DFT results

3C-SiC (#216), Zr dopant on a C site (Zr(C)), Δμi = 0 for all elements, relative to the elemental phases by rev-vdW-DF2 with HSE06 band edges (remark: not converged with the cell's size; not checked against measurements) -> defect formation enthalpy with the Fermi energy at midgap 8.00 eV, ground-state defect charge for EF − EV = Eg/2 2 e
diamond cubic Si, interstitial H (Hᵢ), Δμi = 0 for all elements, relative to the elemental phases by HSE06 (remark: not checked against measurements) -> defect formation enthalpy with the Fermi energy at midgap 1.44 eV, ground-state defect charge for EF − EV = Eg/2 1 e, defect formation energy at the valence band maximum (q = +1) 0.87 eV, defect formation energy at the valence band maximum (q = -1) 2.47 eV
YAl₃N₄ (#8), C dopant on an Y site (C(Y)), ordered alloy, chemical potentials referenced to the elemental phases by HSE06 (remark: a hybrid suits this metal reservoir poorly; not checked against measurements) -> defect formation enthalpy with the Fermi energy at midgap 3.70 eV, ground-state defect charge for EF − EV = Eg/2 1 e, defect formation energy at the valence band maximum (q = +1) 1.83 eV, defect formation energy at the valence band maximum (q = -1) 7.74 eV
ZnInGaO4 (R3m), Na on In's site, with the pure elements as reservoirs by HSE06 (remark: not checked against measurements) -> defect formation enthalpy with the Fermi energy at midgap 3.70 eV, ground-state defect charge for EF − EV = Eg/2 -2 e, defect formation energy at the valence band maximum (q = 0) 5.00 eV, defect formation energy at the valence band maximum (q = -1) 5.79 eV, defect formation energy at the valence band maximum (q = -2) 6.76 eV
wurtzite CdSe (#186), Mo dopant on a Cd site (Mo(Cd)), Δμi = 0 for all elements, relative to the elemental phases by HSE06 (remark: a hybrid suits this metal reservoir poorly; not checked against measurements) -> defect formation enthalpy with the Fermi energy at midgap 2.12 eV, ground-state defect charge for EF − EV = Eg/2 2 e, defect formation energy at the valence band maximum (q = +2) 0.54 eV, defect formation energy at the valence band maximum (q = +1) 1.40 eV, defect formation energy at the valence band maximum (q = 0) 2.85 eV
cubic ZnSe, Ti dopant on a Zn site (Ti(Zn)), Δμi = 0 for all elements, relative to the elemental phases by rev-vdW-DF2 with HSE06 band edges (remark: not checked against measurements) -> defect formation enthalpy with the Fermi energy at midgap 0.17 eV, ground-state defect charge for EF − EV = Eg/2 1 e
monoclinic Ga₂O₃, Fe dopant on a Ga site (Fe(Ga)), Wyckoff position 4i, 6-fold coordinated by O at 2.00 Å on average, Δμi = 0 for all elements (elemental references) by rev-vdW-DF2 with HSE06 band edges (remark: not checked against measurements) -> defect formation enthalpy with the Fermi energy at midgap 1.84 eV, ground-state defect charge for EF − EV = Eg/2 0.00 e
monoclinic As₂Se₃ (#14), interstitial Ti (Tiᵢ), growth conditions chosen to minimise the dopant's formation energy, Ti chemical potential -3.47 eV referenced to the element by r2SCAN+rVV10 with HSE06 band edges (remark: a lower state may be missing; not checked against measurements) -> defect formation enthalpy with the Fermi energy at midgap 2.42 eV
InAl₇N₈ (#8), B dopant on a N site (B(N)), chemically ordered alloy, 2a site, 4 Al neighbors, mean bond length 1.94 Å, elemental reservoirs by HSE06 (remark: not checked against measurements) -> defect formation enthalpy with the Fermi energy at midgap 6.53 eV, ground-state defect charge for EF − EV = Eg/2 0.00 e, defect formation energy at the valence band maximum (q = +4) 0.59 eV, defect formation energy at the valence band maximum (q = +1) 4.72 eV, defect formation energy at the valence band maximum (q = 0) 6.53 eV, defect formation energy at the valence band maximum (q = -1) 9.10 eV
HfO2 (Pca21), interstitial Si, with the pure elements as reservoirs by rev-vdW-DF2 with HSE06 band edges (remark: a lower state may be missing; an unsure finite-size correction; not checked against measurements) -> defect formation enthalpy with the Fermi energy at midgap 3.16 eV, ground-state defect charge for EF − EV = Eg/2 4 e
inverse spinel Zn₂SnO₄ (#91), H dopant on an O site (H(O)), using the chemical potentials of the pure elements, for the 8d site bonded to 3 Zn and 1 Sn with bonds averaging 2.04 Å by r2SCAN with HSE06 band edges (remark: not checked against measurements) -> defect formation enthalpy with the Fermi energy at midgap 2.62 eV, ground-state defect charge for EF − EV = Eg/2 1 e
zinc-blende InP (F-43m), Bi on P's site, with the pure elements as reservoirs by HSE06 (remark: not checked against measurements) -> defect formation enthalpy with the Fermi energy at midgap 1.24 eV, ground-state defect charge for EF − EV = Eg/2 0.00 e, defect formation energy at the valence band maximum (q = +1) 1.15 eV, defect formation energy at the valence band maximum (q = 0) 1.24 eV
CuAu-ordered GaAlAs2 (P-4m2), Zn on Al's site, an ordered alloy, with the pure elements as reservoirs by HSE06 (remark: not checked against measurements) -> defect formation enthalpy with the Fermi energy at midgap 0.72 eV, ground-state defect charge for EF − EV = Eg/2 -1 e, defect formation energy at the valence band maximum (q = 0) 1.42 eV, defect formation energy at the valence band maximum (q = -1) 1.65 eV
periclase (MgO), N dopant on an O site (N(O)), Δμi = 0 for all elements, relative to the elemental phases by r2SCAN with HSE06 band edges (remark: not checked against measurements) -> defect formation enthalpy with the Fermi energy at midgap 5.42 eV, ground-state defect charge for EF − EV = Eg/2 -1 e
c-BN, interstitial W (Wᵢ), Δμi = 0 for all elements, relative to the elemental phases by rev-vdW-DF2 with HSE06 band edges (remark: a lower state may be missing; not converged with the cell's size; not checked against measurements) -> defect formation enthalpy with the Fermi energy at midgap 19.24 eV, ground-state defect charge for EF − EV = Eg/2 0.00 e
alpha-Al₂O₃, C dopant on an O site (C(O)), Δμi = 0 for all elements, relative to the elemental phases by rev-vdW-DF2 with HSE06 band edges (remark: not checked against measurements) -> defect formation enthalpy with the Fermi energy at midgap 9.73 eV, ground-state defect charge for EF − EV = Eg/2 -1 e
β-Si₃N₄, interstitial Li (Liᵢ), Δμi = 0 for all elements, relative to the elemental phases by r2SCAN with HSE06 band edges (remark: a lower state may be missing; not checked against measurements) -> defect formation enthalpy with the Fermi energy at midgap -0.12 eV, ground-state defect charge for EF − EV = Eg/2 1 e
t-Te, substitutional C impurity (C(Te)), Δμi = 0 for all elements, relative to the elemental phases by rev-vdW-DF2 with HSE06 band edges (remark: an unsure finite-size correction; not checked against measurements) -> defect formation enthalpy with the Fermi energy at midgap 4.18 eV, ground-state defect charge for EF − EV = Eg/2 -1 e
macedonite (PbTiO₃), Cr dopant on a Pb site (Cr(Pb)), Δμi = 0 for all elements, relative to the elemental phases by rev-vdW-DF2 with HSE06 band edges (remark: not checked against measurements) -> defect formation enthalpy with the Fermi energy at midgap 0.27 eV, ground-state defect charge for EF − EV = Eg/2 0.00 e
2H-WSe2 (P63/mmc), Hf on W's site, with the pure elements as reservoirs by r2SCAN+rVV10 with HSE06 band edges (remark: not checked against measurements) -> defect formation enthalpy with the Fermi energy at midgap -1.56 eV, ground-state defect charge for EF − EV = Eg/2 -1 e
α-AlF3 (R-3c), Mg on Al's site, with the pure elements as reservoirs by rev-vdW-DF2 with HSE06 band edges (remark: not checked against measurements) -> defect formation enthalpy with the Fermi energy at midgap 1.68 eV, ground-state defect charge for EF − EV = Eg/2 -1 e
Al7BN8 (Cm), Hf on B's site, an ordered alloy, with the pure elements as reservoirs by r2SCAN with HSE06 band edges (remark: not converged with the cell's size; not checked against measurements) -> defect formation enthalpy with the Fermi energy at midgap -2.69 eV, ground-state defect charge for EF − EV = Eg/2 1 e
ferroelectric LiNbO3 (R3c), interstitial As, with the pure elements as reservoirs by rev-vdW-DF2 with HSE06 band edges (remark: a lower state may be missing; an unsure finite-size correction; the guest may have taken a host atom's site; not checked against measurements) -> defect formation enthalpy with the Fermi energy at midgap -0.16 eV, ground-state defect charge for EF − EV = Eg/2 5 e
hexagonal CdS, interstitial Fe (Feᵢ), Δμi = 0 for all elements, relative to the elemental phases by r2SCAN+rVV10 with HSE06 band edges (remark: a lower state may be missing; not checked against measurements) -> defect formation enthalpy with the Fermi energy at midgap 1.32 eV, ground-state defect charge for EF − EV = Eg/2 2 e
3R-MoS₂, B dopant on a Mo site (B(Mo)), Δμi = 0 for all elements, relative to the elemental phases by r2SCAN+rVV10 with HSE06 band edges (remark: not checked against measurements) -> defect formation enthalpy with the Fermi energy at midgap 5.01 eV, ground-state defect charge for EF − EV = Eg/2 -1 e
Pb₂ZrTiO₆ (#160), interstitial F (Fᵢ), Δμi = 0 for all elements, relative to the elemental phases by rev-vdW-DF2 with HSE06 band edges (remark: a lower state may be missing; not checked against measurements) -> defect formation enthalpy with the Fermi energy at midgap -1.60 eV, ground-state defect charge for EF − EV = Eg/2 -1 e
GeSi₃ (#115), In dopant on a Si site (In(Si)), ordered alloy, Wyckoff 2g, site coordination 2 Si + 2 Ge, d_avg = 2.38 Å, all Δμ = 0 vs. the pure elements by HSE06 (remark: not checked against measurements) -> defect formation enthalpy with the Fermi energy at midgap 1.19 eV, ground-state defect charge for EF − EV = Eg/2 -1 e, defect formation energy at the valence band maximum (q = 0) 1.49 eV, defect formation energy at the valence band maximum (q = -1) 1.65 eV
ζ-Nb₂O₅, In dopant on a Nb site (In(Nb)), Δμi = 0 for all elements, relative to the elemental phases by rev-vdW-DF2 with HSE06 band edges (remark: not checked against measurements) -> defect formation enthalpy with the Fermi energy at midgap 6.14 eV, ground-state defect charge for EF − EV = Eg/2 -2 e
ferroelectric LiTaO₃, interstitial Zn (Znᵢ), Δμi = 0 for all elements, relative to the elemental phases by rev-vdW-DF2 with HSE06 band edges (remark: a lower state may be missing; the guest may have taken a host atom's site; not checked against measurements) -> defect formation enthalpy with the Fermi energy at midgap -0.67 eV, ground-state defect charge for EF − EV = Eg/2 2 e
cubic SrTiO₃, As dopant on a Sr site (As(Sr)), Δμi = 0 for all elements, relative to the elemental phases by r2SCAN with HSE06 band edges (remark: not checked against measurements) -> defect formation enthalpy with the Fermi energy at midgap 4.97 eV, ground-state defect charge for EF − EV = Eg/2 1 e
alpha-SnO (#129), Ga dopant on a Sn site (Ga(Sn)), Δμi = 0 for all elements, relative to the elemental phases by r2SCAN+rVV10 with HSE06 band edges (remark: an unsure finite-size correction; not checked against measurements) -> defect formation enthalpy with the Fermi energy at midgap 0.52 eV, ground-state defect charge for EF − EV = Eg/2 -1 e
tetragonal perovskite BaTiO₃, interstitial P (Pᵢ), Δμi = 0 for all elements, relative to the elemental phases by r2SCAN with HSE06 band edges (remark: the perfect host is probably unstable at 0 K; a lower state may be missing; an unsure finite-size correction; not checked against measurements) -> defect formation enthalpy with the Fermi energy at midgap 0.34 eV, ground-state defect charge for EF − EV = Eg/2 5 e